Q: What does SevenNet-l3i5 (machine-learned potential) give for IrCu [C2/m]?
A: The E_form is 0.4 eV atom⁻¹.